First-principles data

amorphous Ga-Zn oxide (Ga:Zn = 5:1), O atom (bonded to 2 Ga and 1 Zn; 3.21 Å from the defect) at an O vacancy (charge 0; the missing O was bonded to 3 Ga; nearest metals Ga at 1.3 Å, Ga at 1.4 Å, Ga at 3.0 Å, Ga at 3.2 Å and Ga at 3.5 Å) / DFT (r2SCAN) (remark: such values missed their lab check; a learned potential made the glass; includes a lasting rearrangement of the glass; the sign means little, as η is near 1) / quadrupole coupling C_Q of ¹⁷O: 5.50 MHz / field-gradient asymmetry η: 0.96